At the PBEsol level, the band of the O-H stretch of OH bonded to Si (one mode per cell) at the reacting site after the step Al-O-H* + HfCl4 → Al-O-HfCl3* + HCl (earlier: AlMe3 monomer binds at O-H and loses Me as CH4, then H2O replaces the grafted group's Me with OH, releasing CH4 (twice)) on α-cristobalite SiO2(101) surface with 4.9 single silanol groups per nm² (A_cell = 1.6 nm²) (remark: the product may have lower forms) shows an average length of the bonds undergoing the stretching vibration of 0.975 Å.

At the rev-vdW-DF2 level, the band of the Hf-Cl stretch of Cl bonded to Hf (mixed with the wag of NH2 bonded to Si; the higher in wavenumber of 2 such; 2 modes per cell) at the reacting site after the step N-H* + HfCl4 → N-HfCl3* + HCl on β-Si3N4(10-10) covered with NH2 (4.5 nm⁻²) and NH (4.5 nm⁻²) (A_cell = 1.3 nm²) (remark: the product may have lower forms) shows an average length of the bonds undergoing the stretching vibration of 2.330 Å.